Simulation summary

uncovered (110) face of molybdenum, surface Mo atom (bonded to 10 Mo, and to C and O of the adsorbate; 0.1 Å above the adsorbate-free surface's top heavy atom; one of 2 alike) beside intact adsorbed CO, coverage 0.89 per nm²
functional: RPBE ΔSCF on r2SCAN+rVV10 geometries
binding energy of the Mo 3d5/2 photoemission line (zero at the Fermi level, calibrated using one measured line): 227.80 eV
Mo 3d5/2 chemical shift referenced to the substrate's own Mo 3d5/2 line: -0.10 eV